single SnSe sheet adopting the SnS crystal structure, at -2% strain along the armchair axis with the other axis held, uniform polarization reversal at fixed lattice by HSE06 on r²SCAN+rVV10 geometries (remark: not checked against measurements; not at this method's own saddle) → polarisation switching barrier 33.41 meV per 4-atom cell
single GeS sheet adopting the SnS crystal structure, at -2% strain along the zigzag axis with the other axis held, uniform polarization reversal at fixed lattice by GGA-PBEsol (remark: not checked against measurements) → polarisation switching barrier 96.47 meV per 4-atom cell